Task: estimate the vdW-DF-cx result for Tl2O (P-3m1, #164).
Answer: net magnetic moment μ 0.00 μB/atom

Task: estimate the r²SCAN+U+V (U and V by linear response) result for Cs2KNiF6 (I4/mmm, #139) (element: Ni).
Answer: largest magnetic moment on any atom calculated with r2SCAN+U+V 0.92 Bohr magnetons

Experiment gives SrFe2P2 (I4/mmm) a band gap of 0 eV (a metal, no gap).
Task: estimate the r²SCAN+rVV10 result for SrFe2P2 (I4/mmm, #139).
Answer: calculated bandgap 0.00 eV

Q: What does PBE give for EuTe2 (I4/mcm, #140)?
A: The ΔH_f is -1.14 eV per atom.

Task: estimate the r2SCAN result for FeZr2S4 (Cm, #8).
Answer: site magnetic moment (max.) 2.55 Bohr magnetons, volume magnetization μ_0M 0.00 T and energy change from FM to the most stable non-FM ordering -18 meV per magnetic atom

As measured, NiMnF6 (R-3) has a saturation moment per atom of 0.569 μB (LiSbF6 type, 4.2 K, magnetization vs 1/H).
Q: What does r2SCAN give for NiMnF6 (R-3, #148)?
A: The site magnetic moment (max.) is 2.51 Bohr magnetons, the volume magnetization μ_0M is 0.64 T and the energy change from FM to the most stable non-FM ordering is 2 meV per magnetic atom.

Task: estimate the r2SCAN result for NaCaNiH6 (F-43m).
Answer: atomic volume 9.3 Å^3/atom

Q: What does r2SCAN give for AgBi2VO6 (Cc)?
A: The D_calc is 7.25 g/cm^3, the energy relative to competing phases is 31 meV/atom and the cohesive energy E_c is 4.51 eV per atom.

Task: estimate the HSE06 result for Ba3Hf2O7 (I4/mmm, #139).
Answer: calculated bandgap 5.19 eV

Q: What does r²SCAN+rVV10 give for BaSr4In2Bi (I4/mcm)?
A: The atomic volume is 38.5 Å^3/atom.

Q: What does a fit to the RPA's screening (on r²SCAN's bands) give for SrMgC4 (P4_2/nnm, #134)?
A: The inverse screening length is 1.22 Å⁻¹.

Task: estimate the r2SCAN result for ordered Cs1.5Li1.5As (P-62m, #189).
Answer: ΔH_f -0.51 eV per atom